## VRh (#10)
LDA results
DOS near EF (about ±0.4 eV): 0.843 states/eV per atom

## Ta2MoN3 (R32)
HSE12s results
DOS near EF (about ±0.4 eV): 0.302 states/eV per atom
arithmetic mean of the Voigt and Reuss shear moduli: 235.5 GPa
Young's modulus (Voigt–Reuss–Hill average): 587.8 GPa
maximum zone-centre vibrational frequency of the computational cell: 609.2 cm^-1
excess enthalpy over a mechanical mixture of P6̄m2 MoN and P6̄m2 TaN: -10.20 meV/atom
Voigt-Reuss-Hill Poisson ratio ν_VRH: 0.248

## Pb₂SiGe₃ (#156)
LDA results
DOS near EF (about ±0.4 eV): 0.115 states/eV per atom

## Mn₂Al₂SiGe (#74)
r²SCAN results
DOS near EF (about ±0.4 eV): 0.321 states/eV per atom
spin polarization ratio near the Fermi energy: 29.96 %
maximum zone-centre vibrational frequency of the computational cell: 406.6 cm^-1
maximum site-projected spin moment: 2.457 μ_B
excess enthalpy over a mechanical mixture of P4/nmm MnAlGe and P4/nmm MnAlSi: 4.308 meV/atom